Simulation summary

Q: What does r²SCAN give for ScMgZrZn [#99]?
A: The imaginary dielectric function ε2 (interband only) at 3 eV is 11 and the imaginary dielectric function ε2 (interband only) at 5 eV is 5.3.